Calculations on Sc4CoRhCu2 [R-3m] with r²SCAN (remark: metallic, and in good metals electrons carry most of the heat) yield a Pugh's ratio B/G of 2.30, a longitudinal speed of sound of 5.34 km/s, a transverse sound velocity of 2.80 km/s, a vm of 3.13 km/s, a Debye temperature of 366 K and a minimum lattice thermal conductivity κ_min of 0.94 W/mK.